First-principles data

| crystal | symmetry | theory | result |
|---|---|---|---|
| monoclinic CuVCl2F | P2/m, no. 10 | HSE03 | net moment 0.00 μB per atom |
| ZrTa | P4/mmm | PET-OMat-S (machine-learned potential) | volume 20.6 Å³ per atom |